Calculations on the aqueous oxidation of the Ge-S bond of GeH2(OH)-SGeH3 (a cluster model of GeS2) by Br2 (3 further explicit waters, etchant at 1 mol/L, an alternative to the lowest path found, multistep oxidation) with ωB97M-V/C-PCM//B3LYP-D4 (remark: this method missed its lab check; rough, as a constrained structure stands in for a saddle; the vibrations don't confirm a saddle) yield an overall free-energy barrier ΔG‡ (25 °C, largest climb from the reactants or any earlier minimum) of 41.1 kJ mol⁻¹.

With ωB97M-V/SMD//B3LYP-D4, we obtain for the aqueous cleavage of the Si-O bond of SiF3-OSiH3 (a cluster model of SiO2) by NH2O⁻ (3 further explicit waters, etchant at 1 mol/L, associative path) (remark: this method missed its lab check) an overall free-energy barrier ΔG‡ (25 °C, largest climb from the reactants or any earlier minimum) of 58.3 kJ mol⁻¹ and a log10(k$_{Eyring}$/s⁻¹) per bond at 25 °C with 1 mol/L etchant of 2.6.

Calculations on the breaking of the Si-N bond by H$_{2}$PO$_{4}$⁻(aq) in SiN_x modeled as the cluster Si(NH$_{2}$)$_{3}$-NH$_{2}$ (second alternative to the lowest reaction path found, via an associative mechanism, 3 extra explicit waters, c(etchant) = 1 mol/L) with PBE0-D3(BJ)/SMD//B3LYP-D4 (remark: this method missed its lab check; ωB97M-V's Si-N barriers are far below those from measured etch rates) yield an overall free-energy barrier ΔG‡ (25 °C, largest climb from the reactants or any earlier minimum) of 32.7 kJ mol⁻¹.

With r²SCAN-D4/SMD//B3LYP-D4, we obtain for OH⁻-mediated Ga–P bond scission in the GaP model cluster Ga(OH)$_{2}$(H$_{2}$O)-PH$_{2}$ in water (extra explicit H2O: 4, etchant: 1 mol/L, reaction type: hydrolysis) (remark: this method missed its lab check; the vibrations don't confirm a saddle; the metal has fewer neighbors than in many solids, so may react far more easily than its film; the metal may hold too few waters; ωB97M-V's barriers on metals are below measured ones) an overall free-energy barrier ΔG‡ (25 °C, largest climb from the reactants or any earlier minimum) of 90.9 kJ mol⁻¹ and a log10(k$_{Eyring}$/s⁻¹) per bond at 25 °C with 1 mol/L etchant of -3.1.

Calculations on the aqueous cleavage of the Si-O bond of Si((CH2)3NH2)(OH)2-OSiH3 (a cluster model of a low-k film or a silane's monolayer) by F⁻ (with 3 extra explicit water molecules and 1 M etchant, via an associative route) with LC-ωPBE-D3(BJ)/SMD//B3LYP-D4 (remark: this method missed its lab check) yield an overall free-energy barrier ΔG‡ (25 °C, largest climb from the reactants or any earlier minimum) of 84.8 kJ mol⁻¹ and a log10(k$_{Eyring}$/s⁻¹) per bond at 25 °C with 1 mol/L etchant of -2.1.

Calculations on the aqueous cleavage of the Al-O bond of [Al(H2O)5-OH2]³⁺ by water (model with 3 extra explicit waters, water-for-water substitution in pure water) with LC-ωPBE-D3(BJ)/SMD//B3LYP-D4 (remark: this method missed its lab check; continuum solvation is poor at so high a charge; ωB97M-V's barriers on metals are below measured ones) yield an overall free-energy barrier ΔG‡ (25 °C, largest climb from the reactants or any earlier minimum) of 57.4 kJ mol⁻¹ and a log₁₀(k$_{TST}$/s⁻¹) per bond (pure H₂O, 25 °C) of 2.7.

With DLPNO-CCSD(T)/CBS//B3LYP-D4 plus ωB97M-V/SMD solvation, we obtain for the aqueous cleavage of the Si-O bond of Si(OSiH3)F2-OSiH3 (a cluster model of SiO2) by HF (no further explicit waters, etchant at 1 mol/L, associative path) (remark: this method missed its lab check) an overall free-energy barrier ΔG‡ (25 °C, largest climb from the reactants or any earlier minimum) of 120.8 kJ mol⁻¹ and a log10(k$_{Eyring}$/s⁻¹) per bond at 25 °C with 1 mol/L etchant of -8.4.

Calculations on the aqueous cleavage of the Si-O bond of SiF3-OB(OH)2 (a cluster model of borosilicate glass) by F⁻ (3 further explicit waters, etchant at 1 mol/L, associative path) with PBE0-D3(BJ)/SMD//B3LYP-D4 (remark: this method missed its lab check) yield an overall free-energy barrier ΔG‡ (25 °C, largest climb from the reactants or any earlier minimum) of 35.3 kJ mol⁻¹ and a log10(k$_{Eyring}$/s⁻¹) per bond at 25 °C with 1 mol/L etchant of 6.6.

Calculations on the aqueous oxidation of the Si-Sn bond of SiF3-SnH3 (a cluster model of SiGeSn) by peracetic acid (3 further explicit waters, etchant at 1 mol/L, multistep oxidation) with r²SCAN-D4/SMD//B3LYP-D4 (remark: this method missed its lab check) yield an overall free-energy barrier ΔG‡ (25 °C, largest climb from the reactants or any earlier minimum) of 26.9 kJ mol⁻¹ and a log10(k$_{Eyring}$/s⁻¹) per bond at 25 °C with 1 mol/L etchant of 8.1.

With DLPNO-CCSD(T)/CBS//B3LYP-D4 plus ωB97M-V/SMD solvation, we obtain for Ti–N bond cleavage in TiF$_{3}$-NH$_{2}$ (a cluster model of the oxidized titanium nitride surface) by F⁻ in aqueous solution (1 M etchant, 3 more waters treated explicitly, bond from the metal to the incoming group forms first) (remark: this method missed its lab check; the metal has fewer neighbors than in many solids, so may react far more easily than its film; the metal may hold too few waters; ωB97M-V's barriers on metals are below measured ones) an overall free-energy barrier ΔG‡ (25 °C, largest climb from the reactants or any earlier minimum) of 48.5 kJ mol⁻¹ and a log10(k$_{Eyring}$/s⁻¹) per bond at 25 °C with 1 mol/L etchant of 4.3.

Calculations on HCl-mediated Mo–O bond scission in the MoO$_{3}$ model cluster MoO$_{2}$(OH)-OMoO$_{2}$OH in water (3 additional explicit water molecules, 1 M preassociated etchant, incoming ligand binds to the metal first) with ωB97M-V/SMD//B3LYP-D4 (remark: this method missed its lab check; the metal has fewer neighbors than in many solids, so may react far more easily than its film; the metal may hold too few waters; ωB97M-V's barriers on metals are below measured ones; forms with a further bridge, which can be much lower, were left out) yield an overall free-energy barrier ΔG‡ (25 °C, largest climb from the reactants or any earlier minimum) of 88.7 kJ mol⁻¹ and a log₁₀(k$_{TST}$/s⁻¹) per bond (25 °C, [preassociated etchant] = 1 M) of -2.8.

With ωB97M-V/SMD//B3LYP-D4, we obtain for the aqueous cleavage of the Si-O bond of Si(OPO(OH)2)(OSiH3)2-OSiH3 (a cluster model of SiO2) by HF (3 further explicit waters, etchant at 1 mol/L, associative path) (remark: this method missed its lab check) an overall free-energy barrier ΔG‡ (25 °C, largest climb from the reactants or any earlier minimum) of 34.0 kJ mol⁻¹, a log10(k$_{Eyring}$/s⁻¹) per bond at 25 °C with 1 mol/L etchant of 6.8 and a log_10 of the second-order transition-state theory rate constant per bond in M⁻¹ s⁻¹ (25 °C, dilute limit) of 7.3.

With LC-ωPBE-D3(BJ)/SMD//B3LYP-D4, we obtain for OH⁻-mediated Si–O bond scission in the SiO$_{2}$ model cluster SiF$_{3}$-OSi(OH)$_{3}$ in water (with 3 extra explicit water molecules and 1 M etchant, via an associative route) (remark: this method missed its lab check) an overall free-energy barrier ΔG‡ (25 °C, largest climb from the reactants or any earlier minimum) of 64.9 kJ mol⁻¹ and a log10(k$_{Eyring}$/s⁻¹) per bond at 25 °C with 1 mol/L etchant of 1.4.

Calculations on NH$_{3}$-mediated Si–O bond scission in the SiO$_{2}$ model cluster Si(OH)F$_{2}$-OSiH$_{3}$ in water (with 3 extra explicit water molecules and 1 M etchant, via an associative route) with PBE0-D3(BJ)/SMD//B3LYP-D4 (remark: this method missed its lab check) yield a Gibbs free energy barrier at 25 °C (largest rise from the reactants or any preceding minimum, including off-path minima) of 75.0 kJ mol⁻¹ and a log10(k$_{Eyring}$/s⁻¹) per bond at 25 °C with 1 mol/L etchant of -0.4.

With LC-ωPBE-D3(BJ)/SMD//B3LYP-D4, we obtain for the aqueous cleavage of the Si-O bond of Si(CH3)3-OSi(OH)3 (a cluster model of a silylated oxide or low-k film) by water (helped by HF) (3 further explicit waters, etchant at 1 mol/L, direct path with no adduct) (remark: this method missed its lab check) an overall free-energy barrier ΔG‡ (25 °C, largest climb from the reactants or any earlier minimum) of 108.1 kJ mol⁻¹ and a log10(k$_{Eyring}$/s⁻¹) per bond at 25 °C with 1 mol/L etchant of -6.1.

With PBE0-D3(BJ)/SMD//B3LYP-D4, we obtain for H$_{3}$O⁺-assisted hydrolysis of TiF$_{3}$–OTi(OH)$_{3}$ (a cluster mimicking TiO$_{2}$) at the Ti–O bond in water (extra explicit H2O: 3, etchant: 1 mol/L, reaction type: hydrolysis) (remark: this method missed its lab check; probably too high, as the hydronium must stay beside the bond; the metal has fewer neighbors than in many solids, so may react far more easily than its film; the metal may hold too few waters; ωB97M-V's barriers on metals are below measured ones; forms with a further bridge, which can be much lower, were left out) an overall free-energy barrier ΔG‡ (25 °C, largest climb from the reactants or any earlier minimum) of 51.2 kJ mol⁻¹ and a log10(k$_{Eyring}$/s⁻¹) per bond at 25 °C with 1 mol/L etchant of 3.8.